Computed values

compound, symmetry, case, theory, remark, result
AlGaGeMgN₄, Ima2, -, DFT (r2SCAN), -, mass density 4.549 g/cc; mean NN distance 1.872 angstrom; lattice parameter a 6.330 angstrom; unit cell dimension b 6.396 angstrom; c-axis lattice parameter 9.004 angstrom; average nearest-neighbor distance around Ga (CN = 4) 1.970 angstrom
BaCl₂O₆, Fdd2, "selenium at the chlorine position (Se(Cl)), 1 in 8", mTASK, -, total spin magnetic moment of the cell 0.999 Bohr magnetons; largest local magnetic moment (spin contribution) 0.237 Bohr magnetons
Au₂Ga₂Sn, P6₃/mmc, -, rev-vdW-DF2, -, calculated band-gap energy 0.00 eV
perite BiClO₂Pb, -, "(110) surface, 5.1 Å film", DFT (r2SCAN), -, E_vac − E_VBM 5.62 eV
C₄HfNZr₄, I4/mmm, -, HISS, -, calculated band-gap energy 0.00 eV
Hf3Ta3Ir10, P2/m, -, SevenNet-0 (machine-learned potential), -, atomic volume 16.1 Å³ per atom
PSe₂Y₃, P3̄m1, -, PET-OMat-S (machine-learned potential), -, softest optical mode frequency at q = 0 (negative if unstable) 93.76 cm-1
YAg2In, Fm-3m, "(110) surface, 4.9 Å film", DFT (r2SCAN), -, N(E) within ~0.2 eV of EF 0.471 states/eV per atom
CeClTe, P4/nmm, "(100) surface, 6.6 Å film", DFT (PBEsol), -, spin polarization near the Fermi level 99.29 %; largest local magnetic moment (spin contribution) 0.994 Bohr magnetons
FeHgPd₆, P4/mmm, -, DFT (r2SCAN), -, total magnetic moment per atom 0.61 μB per atom
AsNpS, P4/nmm, "neutral antisite sulfur on the arsenic sublattice (S(As)), 24-atom cell", DFT (PBEsol), -, N(E) within ~0.4 eV of EF 1.719 states/eV per atom; spin polarization near the Fermi level 86.55 %; largest local magnetic moment (spin contribution) 3.252 Bohr magnetons
CZTS, I4̄2m, -, hybrid DFT (HSE06), -, calculated band-gap energy 1.31 eV
Co₂YZn₁₀, C2/m, "neutral antisite zinc on the cobalt sublattice (Zn(Co)), 26-atom cell", DFT (r2SCAN), -, average outward movement of the atoms coordinating the defect site 0.056 angstrom; displacement d_max of the most displaced host atom 0.092 angstrom
CdPb₂Se₂Te, Immm, "(010) surface, 9.1 Å film", DFT (PBEsol), -, EA 4.04 eV
Sc2PtPd, Fm-3m, "(110) surface, 9.2 Å film", hybrid DFT (HSE06), doubtful: it includes the strain energy of another functional's geometry, E_surf 1.25 J/m2
Ba₃Fe₂O₉Ti, P3̄m1, -, PBEsol+DMFT, -, largest paramagnetic-state d-shell local moment at long times 3.864 Bohr magnetons; largest instantaneous d-shell moment m_inst 4.015 Bohr magnetons